Computed values

Within PBE, a neutral In-on-Cu antisite in delafossite CuInO2 in R-3m (under -2% of biaxial strain in the (0001) plane, 28-atom cell, from the pure elements) is found to have a formation enthalpy of 0.19 eV.
The (100) surface of LaGeSn in I-4m2 (6.5 Å film) was studied in r2SCAN, where its WF equals 3.18 eV.
Within PBE+D3(BJ), a bcc Au(110) slab (4.6 Å film) is found to have a DOS near EF (about ±0.2 eV) of 0.312 states/eV per atom.
a ZrPtSi(010) slab in No. 62 (5.9 Å film) was studied in HSE06, where its calculated band-gap energy equals 0.00 eV.
ZrSiO4 in No. 216 was studied in PBE, where its enthalpy of formation equals -3.04 eV/atom. When ZrSiO4 (zircon, I41/amd) is measured, the formation enthalpy is -2033.4 kJ/mol (298 K).
Within PBE, a FePtNi(11-20) slab in No. 156 (4.0 Å film) is found to have a surface energy γ of 1.97 J m-2.
Within MACE-MPA-0 (machine-learned potential), Hf4ZrCN4 in No. 160 is found to have an incompressibility of 269 GPa.
A sheet of Pb8Se5S3 was studied in PBE, where its enthalpy of formation equals -0.33 eV/atom.